Task: estimate the r²SCAN+U result for RhFeO3 in R3c (gap: own, wavelength: 589, thickness: 500).
Answer: theoretical offset of the absorption edge above Eg 0.05 eV, n(589 nm) 3.75 and birefringence at 589 nm 0.081